- amorphous Al₂O₃ MIM capacitor with (110)-oriented Mo electrodes, 6.2 added O atoms per nm² and one Mo replaced by Hf, electrode plane in contact with the oxide, interface 1, first shell of 6 Mo + 3 O, defect coverage 8.9×10¹³ cm⁻²: DFT (r2SCAN) (remark: one site in one model) shortest bond length of the Hf atom, to O 2.140 Å, Bader charge of the Hf atom 1.83 e